According to r2SCAN+rVV10, the (100)-oriented 180° domain wall in tetragonal PbTi₀.₅₀₀Zr₀.₅₀₀O₃ (one randomly disordered 180-site structure) has a d_mean(Pb) inside a domain of 2.705 Å, a d_mean(Ti) inside a domain of 1.975 Å, a d_mean(Zr) inside a domain of 2.102 Å, a d_mean(Pb) at the domain wall of 2.797 Å, a d_mean(Ti) at the domain wall of 1.993 Å and a d_mean(Zr) at the domain wall of 2.106 Å.
At the r2SCAN with HSE06 band edges level, Feᵢ in zinc blende Ge₀.₅Si₀.₅ [F4̄3m] (remark: a lower state may be missing; such peaks were too low in GaN) shows a photoluminescence peak energy for radiative recombination of a conduction-band electron with the defect in charge state +1 of 0.67 eV.